Rh₂PdAl₈ in No. 2 was studied in r²SCAN, where its interband imaginary permittivity ε″ at 3 eV equals 16 and its interband imaginary permittivity ε″ at 5 eV equals 9.8.
YMgPd₆ in No. 123 was studied in r²SCAN, where its interband imaginary permittivity ε″ at 0.5 eV equals 54, its interband imaginary permittivity ε″ at 0.75 eV equals 33, its interband imaginary permittivity ε″ at 1 eV equals 22, its interband imaginary permittivity ε″ at 1.25 eV equals 16, its interband imaginary permittivity ε″ at 1.5 eV equals 16 and its interband imaginary permittivity ε″ at 2 eV equals 15.
Sc3Au5 in P-62m was studied in r²SCAN, where its interband imaginary permittivity ε″ at 0.5 eV equals 95, its interband imaginary permittivity ε″ at 0.75 eV equals 44, its interband imaginary permittivity ε″ at 1 eV equals 37, its interband imaginary permittivity ε″ at 1.25 eV equals 27, its interband imaginary permittivity ε″ at 1.5 eV equals 15 and its interband imaginary permittivity ε″ at 2 eV equals 17.
La₄CoSnSb in No. 63 was studied in r²SCAN, where its interband imaginary permittivity ε″ at 0.5 eV equals 40, its interband imaginary permittivity ε″ at 0.75 eV equals 23, its interband imaginary permittivity ε″ at 1 eV equals 19, its interband imaginary permittivity ε″ at 1.25 eV equals 18, its interband imaginary permittivity ε″ at 1.5 eV equals 20 and its interband imaginary permittivity ε″ at 2 eV equals 15.
ThInH in No. 63 was studied in r²SCAN, where its interband imaginary permittivity ε″ at 0.5 eV equals 48, its interband imaginary permittivity ε″ at 0.75 eV equals 46, its interband imaginary permittivity ε″ at 1 eV equals 37, its interband imaginary permittivity ε″ at 1.25 eV equals 29, its interband imaginary permittivity ε″ at 1.5 eV equals 28 and its interband imaginary permittivity ε″ at 2 eV equals 19.
HfMoSb₄ in No. 8 was studied in r²SCAN, where its interband imaginary permittivity ε″ at 3 eV equals 21 and its interband imaginary permittivity ε″ at 5 eV equals 14.
MoFeP₂ in No. 194 was studied in r²SCAN, where its interband imaginary permittivity ε″ at 3 eV equals 17 and its interband imaginary permittivity ε″ at 5 eV equals 13.
Within r²SCAN, SrAu₃Ga in No. 194 is found to have an interband imaginary permittivity ε″ at 0.5 eV of 51, an interband imaginary permittivity ε″ at 0.75 eV of 30, an interband imaginary permittivity ε″ at 1 eV of 46, an interband imaginary permittivity ε″ at 1.25 eV of 37, an interband imaginary permittivity ε″ at 1.5 eV of 29 and an interband imaginary permittivity ε″ at 2 eV of 15.
ScPd₂Ge in No. 63 was studied in r²SCAN, where its interband imaginary permittivity ε″ at 3 eV equals 14 and its interband imaginary permittivity ε″ at 5 eV equals 8.3.
Within r²SCAN, AgZr₄S₈ in No. 166 is found to have an interband imaginary permittivity ε″ at 3 eV of 7.3 and an interband imaginary permittivity ε″ at 5 eV of 6.4.
ScZrRh6 in P63/mmc was studied in r²SCAN, where its interband imaginary permittivity ε″ at 0.5 eV equals 123, its interband imaginary permittivity ε″ at 0.75 eV equals 86, its interband imaginary permittivity ε″ at 1 eV equals 65, its interband imaginary permittivity ε″ at 1.25 eV equals 50, its interband imaginary permittivity ε″ at 1.5 eV equals 37 and its interband imaginary permittivity ε″ at 2 eV equals 22.
Within r²SCAN, YGa₃Al₂ in No. 15 is found to have an interband imaginary permittivity ε″ at 0.5 eV of 75, an interband imaginary permittivity ε″ at 0.75 eV of 71, an interband imaginary permittivity ε″ at 1 eV of 61, an interband imaginary permittivity ε″ at 1.25 eV of 54, an interband imaginary permittivity ε″ at 1.5 eV of 43 and an interband imaginary permittivity ε″ at 2 eV of 35.
Within r²SCAN, PdAgAuSn₂ in No. 129 is found to have an interband imaginary permittivity ε″ at 0.5 eV of 113, an interband imaginary permittivity ε″ at 0.75 eV of 76, an interband imaginary permittivity ε″ at 1 eV of 53, an interband imaginary permittivity ε″ at 1.25 eV of 42, an interband imaginary permittivity ε″ at 1.5 eV of 35 and an interband imaginary permittivity ε″ at 2 eV of 24.
Within r²SCAN, Zr₃Al in No. 221 is found to have an interband imaginary permittivity ε″ at 0.5 eV of 73, an interband imaginary permittivity ε″ at 0.75 eV of 63, an interband imaginary permittivity ε″ at 1 eV of 50, an interband imaginary permittivity ε″ at 1.25 eV of 38, an interband imaginary permittivity ε″ at 1.5 eV of 33 and an interband imaginary permittivity ε″ at 2 eV of 21.
Within r²SCAN, VMo₃Ga₂C₂ in No. 156 is found to have an interband imaginary permittivity ε″ at 0.5 eV of 44, an interband imaginary permittivity ε″ at 0.75 eV of 35, an interband imaginary permittivity ε″ at 1 eV of 32, an interband imaginary permittivity ε″ at 1.25 eV of 31, an interband imaginary permittivity ε″ at 1.5 eV of 25 and an interband imaginary permittivity ε″ at 2 eV of 13.
Pd₂Cu₉Au in No. 123 was studied in r²SCAN, where its interband imaginary permittivity ε″ at 0.5 eV equals 46, its interband imaginary permittivity ε″ at 0.75 eV equals 46, its interband imaginary permittivity ε″ at 1 eV equals 36, its interband imaginary permittivity ε″ at 1.25 eV equals 24, its interband imaginary permittivity ε″ at 1.5 eV equals 19 and its interband imaginary permittivity ε″ at 2 eV equals 13.